{"formula": "La3RhPd2Ga3", "sg": "P-62m", "xc": "HISS+SOC", "theoretical band gap Eg [eV]": 0.00}
{"formula": "HfSnSe4", "sg": "P-3m1", "case": "-1% biaxial strain in the (0001) plane", "xc": "r2SCAN+D3(BJ)", "theoretical Eg (direct) [eV]": 1.316}
{"formula": "Ba4AgAu2Bi", "sg": "R3m", "case": "R3m order with 75% unlike pairs", "xc": "GAM", "density of states N(E) averaged over approximately EF ± 0.4 eV [states/eV per atom]": 0.637}
{"formula": "T′-lanthanum copper oxide", "case": "(100)-plane biaxial strain: +0.8%", "xc": "r²SCAN", "density of states N(E) averaged over approximately EF ± 0.2 eV [states/eV per atom]": 0.108, "strain-induced change in total energy [meV per atom]": 1.005, "mean biaxial stress (tension positive) [GPa]": 1.616}
{"formula": "LuSiO", "sg": "R-3m", "xc": "HSE06", "mean atomic volume [Å³ per atom]": 16.4}
{"formula": "In4GaAlN6", "sg": "P3", "xc": "r²SCAN", "me* [mₑ]": 0.10}
{"formula": "Rb2RuF6", "sg": "P-3m1", "xc": "PBEsol", "isotropic aggregate VS [km s⁻¹]": 1.565, "θD from elastic constants [K]": 205.9}
{"formula": "Cd5Zn3S7Te", "sg": "Cm", "xc": "PBEsol", "mean atomic volume [Å³ per atom]": 23.5}
{"formula": "Cu2Cd3Sn", "sg": "Cmmm", "xc": "r²SCAN", "formation energy per atom [eV per atom]": 0.19}
{"formula": "FeCoNi2B4", "sg": "Pm", "xc": "r²SCAN", "a-axis lattice constant [Å]": 3.891, "b [Å]": 2.985, "c-axis lattice parameter [Å]": 5.333, "crystal density [g/cm3]": 7.384, "average nearest-neighbor distance ⟨dNN⟩ [Å]": 1.943, "lattice angle β of the conventional cell [deg]": 90.94}
{"formula": "RuFeP2", "sg": "P2_1/m", "xc": "PET-OMat-S (machine-learned potential)", "mean atomic volume [Å³ per atom]": 12.5}
{"formula": "CaAg2O4", "sg": "I4_1/a", "xc": "MACE-MPA-0 (machine-learned potential)", "mean atomic volume [Å³ per atom]": 13.2}
{"formula": "BeHgZn3S5", "sg": "Imm2", "xc": "PBEsol", "formation energy per atom [eV per atom]": -0.70}
{"formula": "K2Li2HfTe4", "sg": "C2/m", "xc": "SCAN", "mean atomic volume [Å³ per atom]": 29.9}
{"formula": "Ba4TaNbO9", "sg": "P3c1", "xc": "DD-r2SCANH", "theoretical band gap Eg [eV]": 6.05}
{"formula": "Na2AuGaF6", "sg": "C2/m", "case": "(100)-plane biaxial strain: -1%", "xc": "r²SCAN", "me* [mₑ]": 0.86}